Formula	Space group	Theory	Remark	Result	experimental value
orthorhombic YAlO3(001)/orthorhombic NdGaO3(100) interface	-	r2SCAN+rVV10 with HSE06 band edges	4f levels left out	barrier height for holes going from YAlO3 to NdGaO3 -0.0175 eV; barrier height for electrons going from NdGaO3 to YAlO3 1.66 eV	-
cubic BaZrO3(110)/orthorhombic SiB3(100) interface, lattice match 2	-	r2SCAN+rVV10 with HSE06 band edges	-	barrier height for holes going from BaZrO3 to SiB3 -2.34 eV; barrier height for electrons going from SiB3 to BaZrO3 0.154 eV	-
hexagonal Sr(0001)/hexagonal La(0001) interface	-	r2SCAN+rVV10	-	work of separation 1.12 J m⁻²; closest atomic contact across the interface 3.67 angstrom; interfacial contact potential -0.524 eV	-
rhombohedral HgIn(01-12)/hexagonal AlN(11-20) interface	-	r2SCAN+rVV10	-	closest atomic contact across the interface 2.27 angstrom; dipole-induced potential shift at the interface 0.130 eV	-
cubic CdTe(110)/cubic SiC2N4(110) interface	-	r2SCAN+rVV10	-	work of separation 0.301 J m⁻²; closest atomic contact across the interface 2.24 angstrom; dipole-induced potential shift at the interface -0.00365 eV	-
cubic LiCl(100)/cubic ZnAl2S4(100) interface	-	r2SCAN+rVV10 with HSE06 band edges	-	barrier height for holes going from LiCl to ZnAl2S4 -0.601 eV; barrier height for electrons going from ZnAl2S4 to LiCl 3.88 eV	-
cubic ScNi2(100)/HfO2(100) (Pca2_1) interface	-	r2SCAN+rVV10	-	closest atomic contact across the interface 1.96 angstrom; dipole-induced potential shift at the interface -0.469 eV	-
hexagonal WC(10-10)/monoclinic ZrO2(110) interface	-	r2SCAN+rVV10	-	closest atomic contact across the interface 1.43 angstrom; dipole-induced potential shift at the interface 1.59 eV	-
orthorhombic Ca2SnO4(010)/orthorhombic LaGaO3(110) interface	-	r2SCAN+rVV10 with HSE06 band edges	-	barrier height for holes going from Ca2SnO4 to LaGaO3 -0.0612 eV; barrier height for electrons going from LaGaO3 to Ca2SnO4 -1.09 eV	-
orthorhombic CaCl2(110)/SnSe(100) (Pnma) interface	-	r2SCAN+rVV10 with HSE06 band edges	-	barrier height for holes going from CaCl2 to SnSe -4.34 eV; barrier height for electrons going from SnSe to CaCl2 1.72 eV	-
(01-12)-oriented trigonal K2BaCaNb2O8 surface	P-3m1, no. 164	r²SCAN	-	surface energy σ 0.55 J m⁻²	-
bilayer PtSe2	-	r2SCAN+rVV10	this method failed a lab check: work of separation	work of separation 0.337 J m⁻²	-
SnS2 monolayer in contact with Mg(0001)	-	r2SCAN+rVV10 with HSE06 band edges	the sheet didn't stay whole; this method failed a lab check: a barrier's change between two contacts, against spectra	electron Schottky barrier -0.516 eV; hole Schottky barrier 2.98 eV	-
cubic Ge(111)/rhombohedral Al2O3(0001) interface	-	r2SCAN+rVV10 with HSE06 band edges	-	barrier height for holes going from Ge to Al2O3 3.88 eV; barrier height for electrons going from Al2O3 to Ge -3.64 eV	the interface of Ge with Al2O3: conduction band offset = 2.1 eV (Al2O3's edge is the higher, ALD film, internal photoemission)
2D heterostructure ZrSSe/PtTeSe	-	HSE06 with r2SCAN's spin-orbit shift	-	theoretical E_g(PtTeSe) 1.13 eV; theoretical E_g(ZrSSe) 1.38 eV	-
cubic CdSe(110)/monoclinic ScTaO4(110) interface	-	r2SCAN+rVV10	-	work of separation 0.416 J m⁻²; closest atomic contact across the interface 2.28 angstrom; dipole-induced potential shift at the interface 0.442 eV	-
cubic NaF(100)/orthorhombic Sr3GeO(010) interface	-	r2SCAN+rVV10	-	closest atomic contact across the interface 2.32 angstrom; dipole-induced potential shift at the interface -0.655 eV	-
P21/m TaS3(10-2) on Fm-3m RbCl(100)	-	r2SCAN+rVV10	-	closest atomic contact across the interface 3.33 angstrom; dipole-induced potential shift at the interface 0.343 eV	-
hexagonal MnAs(10-10)/cubic ZnSe(100) interface	-	r2SCAN+rVV10 with HSE06 band edges	this method failed a lab check: a barrier's change between two metals on one substrate	electron Schottky barrier 1.44 eV; hole Schottky barrier 0.902 eV	-
SrLa5Al5MoO18	P4mm	r²SCAN	-	ΔH_f -3.42 eV atom⁻¹	-
(301)-oriented orthorhombic Zr3P surface	Pnma, no. 62	PBEsol	-	work function 3.53 eV	-
olivine-type Ca2SnS4	-	r²SCAN	-	modulus of rigidity 19 GPa; E-modulus 49 GPa	-
triclinic BeZn2P2	P1, no. 1	an optimally tuned hybrid (PBE-based, with a spin-orbit correction)	-	theoretical smallest vertical gap minus fundamental gap at the optimally tuned hybrid level 0.00 eV	-
cubic NaCl(100)/orthorhombic SrHfO3(010) interface	-	r2SCAN+rVV10	-	work of separation 1.16 J m⁻²; closest atomic contact across the interface 2.44 angstrom; dipole-induced potential shift at the interface 0.356 eV	-
2D heterostructure In2Se3-tet/ZrSSe	-	r2SCAN+rVV10 with HSE06 band edges	this method failed a lab check: barrier for holes	barrier height for holes going from ZrSSe to In2Se3-tet -0.772 eV	-
amorphous La0.5Y0.5O0.91N0.39 on 4H-SiC	-	r2SCAN with hybrid band edges	a learned potential made the glass; this method failed a lab check: barrier for electrons	conduction band offset (La0.5Y0.5O0.91N0.39 relative to 4H-SiC) -0.0810 eV	-
Cmce CoGe2(110) on F-43m BeTe(110)	-	r2SCAN+rVV10 with HSE06 band edges	this method failed a lab check: a barrier's change between two metals on one substrate	electron Schottky barrier 1.68 eV; hole Schottky barrier 0.706 eV	-
I41/a CaMoO4(001) on Pnna GeAsSe(001)	-	r2SCAN+rVV10	-	work of separation 0.332 J m⁻²; closest atomic contact across the interface 3.09 angstrom; dipole-induced potential shift at the interface 0.210 eV	-
cubic LiCl(100)/tetragonal Ca2ZnN2(001) interface, lattice match 2	-	r2SCAN+rVV10 with HSE06 band edges	-	barrier height for holes going from LiCl to Ca2ZnN2 -4.85 eV; barrier height for electrons going from Ca2ZnN2 to LiCl 1.44 eV	-
cubic CaF2(110)/cubic AgCl(110) interface, lattice match 3	-	r2SCAN+rVV10	-	work of separation 0.742 J m⁻²; closest atomic contact across the interface 2.42 angstrom; dipole-induced potential shift at the interface -2.48 eV	-
tetragonal Sr3Cu2Sc2O5S2	I4/mmm, no. 139	r²SCAN	-	ΔH_f -2.66 eV atom⁻¹	-
Fd-3m La2Zr2O7(110) on Fd-3m Ca2Nb2O7(110)	-	r2SCAN+rVV10	-	work of separation 2.88 J m⁻²; closest atomic contact across the interface 1.97 angstrom; dipole-induced potential shift at the interface -1.01 eV	-